First-principles data

| Crystal | Case | Theory | Remark | Solution energy (taking up rock-salt CaO and giving off monoclinic HfO2) [eV per Ca] | E_vac offset change vs. undoped film (dopant-side face − far face) [eV] |
|---|---|---|---|---|---|
| free-standing (1̄11) slab of monoclinic (P21/c) HfO₂ with 6 cation layers | 1 Hf of the second cation layer replaced by Ca, with 1 O vacancy, per 44 Å² cell, no adsorbates | r2SCAN+rVV10 | not checked against measurements | 1.272 | -0.41 |